HSE06 with spin-orbit coupling where it matters, at 300 K gives SrCaAl4Te8 (P422) (carriers: holes) a hole density-of-states effective mass (HSE06) of 0.78 m₀.
r2SCAN meta-GGA gives interstitial helium in Ti<sub>4</sub>SiN<sub>2</sub> (Cmcm, orthorhombic) a binding energy of a single interstitial He atom of -3.52 eV, a ΔV<sub>rel</sub>(He_i) of 3.5 Å³ and a net spin moment change of the simulation cell after inserting one helium atom of 0.00 μ_B.
r2SCAN+rVV10 predicts that the (100) face of AlMgTbTe<sub>4</sub> (Pnma, orthorhombic) has a surface formation energy of 0.52 J m⁻².
r2SCAN meta-GGA gives Ba2Ca13Ti15Tc2O48 (P1) a cell volume per atom of 11.5 Å³/atom.
the study of adsorption in HSE06 (starting from r2SCAN's structures) gives the (01-12) face of Bi<sub>6</sub>Au<sub>7</sub>CoSb<sub>10</sub> (R-3, rhombohedral) a COOH adsorption energy (HSE06) of -0.76 eV, a HCOO adsorption energy (HSE06) of -1.08 eV and an adsorption energy of COOH relative to that of HCOO at the HSE06 level of 0.32 eV.
HSE06 hybrid DFT gives BeSrGeO<sub>4</sub> (P6<sub>3</sub>, hexagonal) a computed energy band gap of 5.90 eV.
r2SCAN meta-GGA gives AlV<sub>16</sub>Si<sub>14</sub>As<sub>17</sub> (Cmm2, orthorhombic) a formation energy from the elements of -0.42 eV per atom.
r2SCAN+U gives Mg<sub>8</sub>Bi<sub>2</sub>O<sub>11</sub> (C2, monoclinic) a cell volume per atom of 11.3 Å³/atom.
rev-vdW-DF2 predicts that GeAs<sub>2</sub>Te<sub>4</sub> (P6<sub>3</sub>mc, hexagonal) has a cell volume per atom of 28.3 Å³/atom.
r2SCAN meta-GGA gives Pt<sub>3</sub>W (P2/m, monoclinic) a cell volume per atom of 15.3 Å³/atom.
r2SCAN0 predicts that ZnPd7BrF15 (P1) has a density of 6.33 g/cc.
r2SCAN+rVV10 predicts that NbCl3 (Amm2) (remark: the magnetic order is undecided) has a max. atomic moment of 0.72 μ_B and a magnetic polarization J of 0.00 T.